First-principles data

compound; space group; functional; temperature coefficient of resistivity at 300 K [% per K]; 77 K resistivity [micro-ohm cm]; 300 K resistivity of a 8 nm line along the most conductive of the three axes [micro-ohm cm]; current-weighted carrier mean free path ℓ (300 K) [nm]; transport relaxation time τtr (Drude model, 300 K) [fs]; electron thermal conductivity ke at 300 K (WF law) [W m⁻¹ K⁻¹]
BaZnIn₂Sn; I4mm, No. 107; PBEsol+SOC; 0.34; 6.5; 60; 12; 14; 24